Calculated properties

Nb₃Au(100) [Pm3̄n] on Au(100) [Fm3̄m], coincidence cell 4; r2SCAN+rVV10; W_sep: 3.80 J m-2; closest atomic contact across the interface: 2.66 Å; contact potential: -1.19 eV
ZnSiO₃(110) [C2/c] on CsICl₂(011̄2) [R3̄m]; r2SCAN+rVV10 with HSE06 band edges; valence band offset (ZnSiO₃ relative to CsICl₂): -1.18 eV; conduction band offset (ZnSiO₃ relative to CsICl₂): 1.16 eV